Calculated properties

Q: What does DFT (PBEsol) give for an ultrathin sheet of monoclinic Sb3GaSe2Te4 (space group Cm) (1-layer slab) (remark: doubtful)?
A: The electron affinity is 4.55 eV.

Q: What does DFT (PBE) give for Al substituting for Si in GeSi2N4 (space group I-42d) (1 in 8)?
A: The net spin moment of the cell is 1 μB and the largest spin moment on one atom is 0.120 μB.

Q: What does DFT (PBEsol) give for a (100)-oriented surface of monoclinic ordered W0.5Mo0.5Si2 (space group C2/m) (t_film = 15.6 Å)?
A: The work function is 4.52 eV.

Task: estimate the EAM (force field) result for orthorhombic Fe2CoCu (space group Pmmm).
Answer: lowest optical phonon at the zone centre (negative if imaginary) 92.19 cm⁻¹

Q: What does MACE-MPA-0 (machine-learned potential) give for trigonal SnGe2SeTe2 (space group P3m1) (remark: without LO-TO splitting)?
A: The highest zone-center phonon is 183 cm⁻¹.

Q: What does DFT (PBEsol) give for P_Se in a sheet of Sb2SeTe2 (25% P substitution) (remark: doubtful)?
A: The net spin moment of the cell is 0.000 μB and the largest spin moment on one atom is 0.000 μB.

Task: estimate the DFT-LDA result for monoclinic SnGeSb4S3Te5 (space group Pm).
Answer: volume 27.5 Å³ per atom

Task: estimate the PBE+D3(BJ) result for triclinic Sb8SeSTe10 (space group P-1).
Answer: volume 30.3 Å³ per atom

Task: estimate the DFT (r2SCAN) result for neutral P_Al in tetragonal InGa3Al2P6 (space group P-4m2) (relative to the pure elements, supercell of 24 atoms) (remark: doubtful: it includes the strain energy of another functional's geometry).
Answer: formation energy 3.50 eV

Task: estimate the PET-OMAD-S (machine-learned potential) result for trigonal ordered Si0.5Ge0.5 (space group P3m1).
Answer: formation energy 0.01 eV per atom

Q: What does DFT (PBE) give for a (10-10)-oriented surface of w-BN (t_film = 11.1 Å)?
A: The mean distance to the nearest neighbour is 1.516 Å, the distance between the film's outermost nuclei is 9.472 Å and the shortest distance between two atoms is 1.393 Å.

Q: What does DFT (PBEsol) give for a neutral Si interstitial in Si2GeO6 (space group C2) (36-atom cell, from the pure elements)?
A: The formation energy is 1.90 eV.